First-principles data

r²SCAN predicts that Pt3VTa2 [Pmma] (remark: metallic, and in good metals electrons carry most of the heat) has a K/μ of 2.04, a longitudinal sound velocity of 4.80 km s⁻¹, a transverse sound velocity of 2.61 km s⁻¹, a mean acoustic wave velocity of 2.91 km s⁻¹, a Debye temperature of 347 K and a lower limit of lattice thermal conductivity of 0.89 W/(m·K). r²SCAN predicts that NiIrAs [P4/nmm] (remark: metallic, and in good metals electrons carry most of the heat) has a K/μ of 3.77, a longitudinal sound velocity of 4.75 km s⁻¹, a transverse sound velocity of 2.10 km s⁻¹, a mean acoustic wave velocity of 2.37 km s⁻¹, a Debye temperature of 298 K and a lower limit of lattice thermal conductivity of 0.89 W/(m·K). r²SCAN predicts that barium nitride hydride [R-3m] has a K/μ of 1.71, a longitudinal sound velocity of 3.54 km s⁻¹, a transverse sound velocity of 2.03 km s⁻¹, a mean acoustic wave velocity of 2.26 km s⁻¹, a Debye temperature of 233 K and a lower limit of lattice thermal conductivity of 0.51 W/(m·K). r²SCAN predicts that GaCo2Mg2 [P4/mbm] (remark: metallic, and in good metals electrons carry most of the heat) has a K/μ of 1.96, a longitudinal sound velocity of 5.51 km s⁻¹, a transverse sound velocity of 3.04 km s⁻¹, a mean acoustic wave velocity of 3.38 km s⁻¹, a Debye temperature of 407 K and a lower limit of lattice thermal conductivity of 1.1 W/(m·K). r²SCAN predicts that Cu2GeS3 [P31m] (remark: metallic, and in good metals electrons carry most of the heat) has a K/μ of 3.82, a longitudinal sound velocity of 4.77 km s⁻¹, a transverse sound velocity of 2.10 km s⁻¹, a mean acoustic wave velocity of 2.37 km s⁻¹, a Debye temperature of 267 K and a lower limit of lattice thermal conductivity of 0.71 W/(m·K). Experimentally, Cu2GeS3 (Cc) has a Debye temperature of 254 K (300 K). Experimentally, Cu2GeS3 (high-temperature cubic, F-43m) has a longitudinal speed of sound of 5.66 km/s (polycrystal, ultrasonic). r²SCAN predicts that Al12Ni7La2 [P-6] (remark: metallic, and in good metals electrons carry most of the heat) has a K/μ of 2.23, a longitudinal sound velocity of 6.04 km s⁻¹, a transverse sound velocity of 3.20 km s⁻¹, a mean acoustic wave velocity of 3.58 km s⁻¹, a Debye temperature of 428 K and a lower limit of lattice thermal conductivity of 1.1 W/(m·K). r²SCAN predicts that CrAlSc2S6 [R3] has a K/μ of 2.24, a longitudinal sound velocity of 6.85 km s⁻¹, a transverse sound velocity of 3.62 km s⁻¹, a mean acoustic wave velocity of 4.05 km s⁻¹, a Debye temperature of 451 K and a lower limit of lattice thermal conductivity of 1.1 W/(m·K). r²SCAN gives NbAlCa2O6 [P21/c] a K/μ of 1.71, a longitudinal sound velocity of 8.70 km s⁻¹, a transverse sound velocity of 4.99 km s⁻¹, a mean acoustic wave velocity of 5.54 km s⁻¹, a Debye temperature of 740 K and a lower limit of lattice thermal conductivity of 2.1 W/(m·K). r²SCAN predicts that yttrium francisite (YCu3O8Se2Cl) has a K/μ of 2.66, a longitudinal sound velocity of 5.43 km s⁻¹, a transverse sound velocity of 2.71 km s⁻¹, a mean acoustic wave velocity of 3.05 km s⁻¹, a Debye temperature of 377 K and a lower limit of lattice thermal conductivity of 1.0 W/(m·K). r²SCAN gives Ga5Rh6Hf [Cmmm] (remark: metallic, and in good metals electrons carry most of the heat) a K/μ of 2.73, a longitudinal sound velocity of 5.26 km s⁻¹, a transverse sound velocity of 2.61 km s⁻¹, a mean acoustic wave velocity of 2.93 km s⁻¹, a Debye temperature of 361 K and a lower limit of lattice thermal conductivity of 1.0 W/(m·K). r²SCAN gives In2Mg3Ca [C2/m] (remark: metallic, and in good metals electrons carry most of the heat) a K/μ of 1.80, a longitudinal sound velocity of 4.24 km s⁻¹, a transverse sound velocity of 2.40 km s⁻¹, a mean acoustic wave velocity of 2.67 km s⁻¹, a Debye temperature of 271 K and a lower limit of lattice thermal conductivity of 0.59 W/(m·K). r²SCAN gives Sr3CaSn4O12 [Pm] a K/μ of 1.89, a longitudinal sound velocity of 6.70 km s⁻¹, a transverse sound velocity of 3.73 km s⁻¹, a mean acoustic wave velocity of 4.16 km s⁻¹, a Debye temperature of 526 K and a lower limit of lattice thermal conductivity of 1.4 W/(m·K). r²SCAN+rVV10 predicts that CuSnN2H12O6 [P-1] has a K/μ of 2.43, a longitudinal sound velocity of 4.53 km s⁻¹, a transverse sound velocity of 2.34 km s⁻¹, a mean acoustic wave velocity of 2.62 km s⁻¹, a Debye temperature of 397 K and a lower limit of lattice thermal conductivity of 1.3 W/(m·K). r²SCAN predicts that GaNi5Sb [P4/mmm] (remark: metallic, and in good metals electrons carry most of the heat) has a K/μ of 2.60, a longitudinal sound velocity of 5.37 km s⁻¹, a transverse sound velocity of 2.70 km s⁻¹, a mean acoustic wave velocity of 3.03 km s⁻¹, a Debye temperature of 385 K and a lower limit of lattice thermal conductivity of 1.1 W/(m·K). r²SCAN+rVV10 gives CrCuSrTe3 [Cmcm] (remark: metallic, and in good metals electrons carry most of the heat) a K/μ of 2.00, a longitudinal sound velocity of 3.56 km s⁻¹, a transverse sound velocity of 1.95 km s⁻¹, a mean acoustic wave velocity of 2.17 km s⁻¹, a Debye temperature of 219 K and a lower limit of lattice thermal conductivity of 0.48 W/(m·K). r²SCAN predicts that Al2W5V [P-4m2] (remark: metallic, and in good metals electrons carry most of the heat) has a K/μ of 1.75, a longitudinal sound velocity of 5.62 km s⁻¹, a transverse sound velocity of 3.20 km s⁻¹, a mean acoustic wave velocity of 3.56 km s⁻¹, a Debye temperature of 429 K and a lower limit of lattice thermal conductivity of 1.1 W/(m·K). r²SCAN+rVV10 predicts that Sr8Sb5I [I-4] has a K/μ of 1.56, a longitudinal sound velocity of 3.61 km s⁻¹, a transverse sound velocity of 2.13 km s⁻¹, a mean acoustic wave velocity of 2.36 km s⁻¹, a Debye temperature of 213 K and a lower limit of lattice thermal conductivity of 0.40 W/(m·K). r²SCAN+rVV10 gives Ba2YAlTe5 [Cmc21] a K/μ of 1.89, a longitudinal sound velocity of 3.22 km s⁻¹, a transverse sound velocity of 1.80 km s⁻¹, a mean acoustic wave velocity of 2.00 km s⁻¹, a Debye temperature of 181 K and a lower limit of lattice thermal conductivity of 0.35 W/(m·K). r²SCAN gives YSc3S4 [Cmmm] (remark: metallic, and in good metals electrons carry most of the heat) a K/μ of 1.85, a longitudinal sound velocity of 6.75 km s⁻¹, a transverse sound velocity of 3.78 km s⁻¹, a mean acoustic wave velocity of 4.21 km s⁻¹, a Debye temperature of 473 K and a lower limit of lattice thermal conductivity of 1.1 W/(m·K). r²SCAN+U gives NiSeO2 [P1] a K/μ of 1.86, a longitudinal sound velocity of 4.01 km s⁻¹, a transverse sound velocity of 2.25 km s⁻¹, a mean acoustic wave velocity of 2.50 km s⁻¹, a Debye temperature of 303 K and a lower limit of lattice thermal conductivity of 0.79 W/(m·K). r²SCAN predicts that Ga3IrSc3Ge2 [P-62m] (remark: metallic, and in good metals electrons carry most of the heat) has a K/μ of 1.54, a longitudinal sound velocity of 5.39 km s⁻¹, a transverse sound velocity of 3.18 km s⁻¹, a mean acoustic wave velocity of 3.52 km s⁻¹, a Debye temperature of 405 K and a lower limit of lattice thermal conductivity of 0.98 W/(m·K). r²SCAN gives CuEr2B4O10 [P21/c] a K/μ of 1.72, a longitudinal sound velocity of 7.49 km s⁻¹, a transverse sound velocity of 4.29 km s⁻¹, a mean acoustic wave velocity of 4.76 km s⁻¹, a Debye temperature of 684 K and a lower limit of lattice thermal conductivity of 2.1 W/(m·K). r²SCAN gives Al3MgY6 [P21/m] (remark: metallic, and in good metals electrons carry most of the heat) a K/μ of 2.13, a longitudinal sound velocity of 4.52 km s⁻¹, a transverse sound velocity of 2.43 km s⁻¹, a mean acoustic wave velocity of 2.71 km s⁻¹, a Debye temperature of 272 K and a lower limit of lattice thermal conductivity of 0.59 W/(m·K). r²SCAN gives Ti3Nb3Sb2 [Pmm2] (remark: metallic, and in good metals electrons carry most of the heat) a K/μ of 3.56, a longitudinal sound velocity of 5.14 km s⁻¹, a transverse sound velocity of 2.32 km s⁻¹, a mean acoustic wave velocity of 2.62 km s⁻¹, a Debye temperature of 297 K and a lower limit of lattice thermal conductivity of 0.79 W/(m·K). r²SCAN predicts that GaZn2Hf2 [Cmmm] (remark: metallic, and in good metals electrons carry most of the heat) has a K/μ of 1.74, a longitudinal sound velocity of 4.48 km s⁻¹, a transverse sound velocity of 2.56 km s⁻¹, a mean acoustic wave velocity of 2.84 km s⁻¹, a Debye temperature of 329 K and a lower limit of lattice thermal conductivity of 0.81 W/(m·K). r²SCAN gives CuInSeS [I212121] a K/μ of 2.66, a longitudinal sound velocity of 4.37 km s⁻¹, a transverse sound velocity of 2.19 km s⁻¹, a mean acoustic wave velocity of 2.45 km s⁻¹, a Debye temperature of 258 K and a lower limit of lattice thermal conductivity of 0.60 W/(m·K). r²SCAN predicts that Ba4ZrO6 [R-3c] has a K/μ of 2.14, a longitudinal sound velocity of 4.73 km s⁻¹, a transverse sound velocity of 2.54 km s⁻¹, a mean acoustic wave velocity of 2.83 km s⁻¹, a Debye temperature of 320 K and a lower limit of lattice thermal conductivity of 0.78 W/(m·K). r²SCAN predicts that Pt3Sn2Ge2 [C2/m] (remark: metallic, and in good metals electrons carry most of the heat) has a K/μ of 3.34, a longitudinal sound velocity of 3.77 km s⁻¹, a transverse sound velocity of 1.75 km s⁻¹, a mean acoustic wave velocity of 1.97 km s⁻¹, a Debye temperature of 216 K and a lower limit of lattice thermal conductivity of 0.55 W/(m·K). r²SCAN predicts that CaCsP3O9 [Pnma] has a K/μ of 1.70, a longitudinal sound velocity of 4.75 km s⁻¹, a transverse sound velocity of 2.72 km s⁻¹, a mean acoustic wave velocity of 3.03 km s⁻¹, a Debye temperature of 349 K and a lower limit of lattice thermal conductivity of 0.85 W/(m·K). r²SCAN predicts that Cu10BaP4 [C2/m] (remark: metallic, and in good metals electrons carry most of the heat) has a K/μ of 2.53, a longitudinal sound velocity of 4.78 km s⁻¹, a transverse sound velocity of 2.43 km s⁻¹, a mean acoustic wave velocity of 2.73 km s⁻¹, a Debye temperature of 335 K and a lower limit of lattice thermal conductivity of 0.91 W/(m·K). r²SCAN+rVV10 gives VPtSe4 [Cm] a K/μ of 1.88, a longitudinal sound velocity of 3.13 km s⁻¹, a transverse sound velocity of 1.74 km s⁻¹, a mean acoustic wave velocity of 1.94 km s⁻¹, a Debye temperature of 208 K and a lower limit of lattice thermal conductivity of 0.48 W/(m·K). r²SCAN+rVV10 predicts that Bi2Ag2La [Cmcm] (remark: metallic, and in good metals electrons carry most of the heat) has a K/μ of 2.17, a longitudinal sound velocity of 3.25 km s⁻¹, a transverse sound velocity of 1.74 km s⁻¹, a mean acoustic wave velocity of 1.94 km s⁻¹, a Debye temperature of 196 K and a lower limit of lattice thermal conductivity of 0.43 W/(m·K).